Calculated properties

## amorphous phase of In-Ga-Zn-O with 1:2:1 cation stoichiometry, O atom (bonded to 1 In and 2 Ga; 2.96 Å from the defect) at an O vacancy holding one H (charge +1; as H on metal; the missing O was bonded to 1 In and 2 Ga; nearest metals Ga at 1.7 Å, In at 2.7 Å, Ga at 2.9 Å, Ga at 3.0 Å and Zn at 3.1 Å)
DFT (r2SCAN) results
remark: such values missed their lab check; a learned potential made the glass
¹⁷O quadrupole coupling constant (C_Q): 5.75 MHz
electric field gradient asymmetry parameter: 0.41